Calculated properties

- Hf2Ti2Se5Te3 [Pm], sheet, 1 layer: r2SCAN meta-GGA (remark: doubtful: it includes the strain energy of another functional's geometry) formation enthalpy -1.20 eV atom⁻¹
- LuScO₃ (100) surface [Pnma, orthorhombic], 5.6 Å thick layer: r2SCAN+rVV10 ionization potential 5.98 eV
- Sc8C4Sb2AsP [Imm2]: r2SCAN meta-GGA density of states N(E) averaged over approximately EF ± 0.4 eV 0.232 states/eV per atom
- PdPtSn₂S₈ [P1̄, triclinic]: rev-vdW-DF2 K0 44 GPa
- ZrTiTe₄ [P2/m, monoclinic], Ga_{Ti} defect, sublattice concentration 1/4: HSE06 hybrid DFT density of states N(E) averaged over approximately EF ± 0.4 eV 0.224 states/eV per atom
- IrPtSi (110) surface [F4̄3m, cubic], 8.0 Å thick layer: DFT (PBEsol) workfunction 5.18 eV
- Zr₃TiO₈ [I4̄2m, tetragonal], V_{O}⁰ defect (3-fold site), 24-atom host supercell: r2SCAN meta-GGA theoretical largest spacing between adjacent energy levels near the Fermi level 2.549 eV, theoretical energy gap between occupied and unoccupied states 0.721 eV
- L12 Ni3Ge [Pm-3m], Nb substituting for Ni, 1 in 24: DFT (PBEsol) energy of substitution 0.92 eV